Calculated properties

Calculations on MnTiSr2O6 (P4/mmm, No. 123) (under biaxial strain of +1.6% in the (001) plane, other dimensions fixed) with SCAN (remark: not the ground state; doubtful) yield a near-Fermi-level density of states (DOS, window half-width ≈ 0.2 eV) of 0.028 states/eV per atom and a spin polarisation near the Fermi level of -32.26 %.
With DFT (LDA), we obtain for CrHfBa2O6 (P4/mmm, No. 123) a near-Fermi-level density of states (DOS, window half-width ≈ 0.2 eV) of 0.392 states/eV per atom, a spin polarisation near the Fermi level of 99.70 % and a largest local magnetic moment (spin contribution) of 1.617 Bohr magnetons.
With DFT-PBE, we obtain for B2 RuHf (Pm-3m, No. 221) a near-Fermi-level density of states (DOS, window half-width ≈ 0.2 eV) of 0.230 states/eV per atom, a mean carrier speed at the Fermi energy of 6.893 10⁵ m/s, a G_Hill of 97.94 GPa, a VRH Young's modulus of 252.1 GPa, a stiffness matrix element C11 of 374.5 GPa and a stiffness matrix element C12 of 108.4 GPa.
Calculations on SnCuAg2 (P3m1, No. 156) with BLYP yield a near-Fermi-level density of states (DOS, window half-width ≈ 0.2 eV) of 0.358 states/eV per atom and a mean carrier speed at the Fermi energy of 9.428 10⁵ m/s.
With DFT-PBEsol, we obtain for Ru2HgSi (P4/mmm) (+2.4% uniaxial strain along [110]) a near-Fermi-level density of states (DOS, window half-width ≈ 0.2 eV) of 1.082 states/eV per atom, a mean carrier speed at the Fermi energy of 3.082 10⁵ m/s, a strain energy of 5.132 meV/atom and a uniaxial stress σ (positive in tension) of 4.987 GPa.
With DFT-PBEsol, we obtain for Pt2Co2SiSn3 (Pm, No. 6) a near-Fermi-level density of states (DOS, window half-width ≈ 0.2 eV) of 0.522 states/eV per atom.
With DFT-r2SCAN, we obtain for Hg2Ca3 (P4/mbm, No. 127) (under biaxial strain of +0.75% in the (110) plane) a near-Fermi-level density of states (DOS, window half-width ≈ 0.2 eV) of 0.757 states/eV per atom.
With DFT-r2SCAN, we obtain for Ta5SbAs3 (Cm, No. 8) (under biaxial strain of -1% in the (001) plane) a near-Fermi-level density of states (DOS, window half-width ≈ 0.2 eV) of 0.298 states/eV per atom.
Calculations on MoHfN2 (P4/nmm, No. 129) with TPSS yield a near-Fermi-level density of states (DOS, window half-width ≈ 0.2 eV) of 0.626 states/eV per atom.
With DFT-PBE, we obtain for NbTaC2 (P-6m2, No. 187) (under biaxial strain of +0.75% in the (0001) plane) a near-Fermi-level density of states (DOS, window half-width ≈ 0.2 eV) of 0.862 states/eV per atom, a strain energy of 2.414 meV/atom and a direction-averaged in-plane stress σ_ip (positive for tension) of 4.359 GPa.
With vdW-DF-cx, we obtain for V3TaC4 (Cmmm, No. 65) a near-Fermi-level density of states (DOS, window half-width ≈ 0.2 eV) of 0.492 states/eV per atom.
With optB88-vdW, we obtain for PtSi (P4/nmm, No. 129) a near-Fermi-level density of states (DOS, window half-width ≈ 0.2 eV) of 0.182 states/eV per atom, a mean carrier speed at the Fermi energy of 7.271 10⁵ m/s, a G_Hill of 67.86 GPa, a VRH Young's modulus of 178.4 GPa, a Poisson's ratio (Hill) of 0.315 and an aggregate compressional wave velocity V_P of 4.540 km s⁻¹.
With RPBE, we obtain for Zn3As2 (Pn-3m) (remark: doubtful) a near-Fermi-level density of states (DOS, window half-width ≈ 0.2 eV) of 0.135 states/eV per atom.
Calculations on GeSi5C2 (Pmm2) (+1% biaxial strain in the (001) plane) with PBE+D3 yield a near-Fermi-level density of states (DOS, window half-width ≈ 0.2 eV) of 0.060 states/eV per atom.
Calculations on Fe3Co2 (I4/mmm) (+0.75% biaxial strain in the (001) plane) with DFT-PBEsol yield a near-Fermi-level density of states (DOS, window half-width ≈ 0.2 eV) of 0.695 states/eV per atom, a spin polarisation near the Fermi level of -57.02 %, a largest local magnetic moment (spin contribution) of 2.708 Bohr magnetons, a strain energy of 0.983 meV/atom and a direction-averaged in-plane stress σ_ip (positive for tension) of 2.122 GPa.
Calculations on NiIrFe2 (P4/mmm, No. 123) with DFT-r2SCAN yield a near-Fermi-level density of states (DOS, window half-width ≈ 0.2 eV) of 0.847 states/eV per atom, a spin polarisation near the Fermi level of -73.80 % and a largest local magnetic moment (spin contribution) of 3.374 Bohr magnetons.
With SCAN, we obtain for Ti2CN (Pmmn, No. 59) a near-Fermi-level density of states (DOS, window half-width ≈ 0.2 eV) of 0.266 states/eV per atom.
With optB88-vdW, we obtain for CuNaF2 (P4/mmm, No. 123) (remark: doubtful) a near-Fermi-level density of states (DOS, window half-width ≈ 0.2 eV) of 0.271 states/eV per atom.
With optB88-vdW, we obtain for TaHfSi (Ima2, No. 46) a near-Fermi-level density of states (DOS, window half-width ≈ 0.2 eV) of 0.534 states/eV per atom.
Calculations on InPt2As (Pmn2_1, No. 31) with TPSS yield a near-Fermi-level density of states (DOS, window half-width ≈ 0.2 eV) of 0.284 states/eV per atom.
With SCAN, we obtain for BiInAg4 (P-6m2, No. 187) a near-Fermi-level density of states (DOS, window half-width ≈ 0.2 eV) of 0.278 states/eV per atom.
Calculations on Ga2FeTe4 (P-42m, No. 111) with DFT-PBEsol (remark: not the ground state) yield a near-Fermi-level density of states (DOS, window half-width ≈ 0.2 eV) of 0.452 states/eV per atom, a spin polarisation near the Fermi level of -60.37 % and a largest local magnetic moment (spin contribution) of 2.991 Bohr magnetons.
Calculations on TiWSSe3 (P3m1, No. 156) (under biaxial strain of -4.5% in the (0001) plane, other dimensions fixed) with PBE+D3(BJ) yield a near-Fermi-level density of states (DOS, window half-width ≈ 0.2 eV) of 0.308 states/eV per atom, a strain energy of 53.21 meV/atom and a direction-averaged in-plane stress σ_ip (positive for tension) of -9.931 GPa.
With PBEsol+SOC, we obtain for zinc blende BiGa (F-43m, No. 216) (-0.5% [110] uniaxial strain) a near-Fermi-level density of states (DOS, window half-width ≈ 0.2 eV) of 0.122 states/eV per atom, a strain energy of 0.129 meV/atom and a uniaxial stress σ (positive in tension) of -0.260 GPa.